formula & symmetry & method & remark & CBM effective mass [mₑ] \\
\hline
monoclinic In$_2$S$_3$ & Cm & rVV10 & doubtful & 0.13 \\